Calculated properties

Task: estimate the r²SCAN result for MgAg₂GeTe₄ in I4̄, tetragonal.
Answer: ΔEf -0.33 eV per atom

Q: What does r²SCAN give for SrLi₂SiO₄ in P3₁21, trigonal?
A: The ΔEf is -2.90 eV per atom.